Computed values

Zr2CoGe2 (C2/m)
functional: MACE-MPA-0 (machine-learned potential)
bulk modulus B: 141 GPa

Nb2Ir5Mn (Amm2)
functional: PET-OMat-S (machine-learned potential)
bulk modulus B: 212 GPa

V3Fe (Pm-3n)
functional: r²SCAN
bulk modulus B: 231 GPa

Cs2SrTe2 (Ibam)
functional: PET-OMAD-S+D3(BJ) (machine-learned potential)
bulk modulus B: 14 GPa

PtTi (P213)
functional: r²SCAN
bulk modulus B: 170 GPa

Ti2Co3Al3 (P4mm)
functional: EAM (force field)
bulk modulus B: 102 GPa

Nb8Re (I4/mmm)
functional: r²SCAN
bulk modulus B: 193 GPa

V3Ta2Al (P4/mmm), on the lattice of V3W2Al
functional: r²SCAN
bulk modulus B: 219 GPa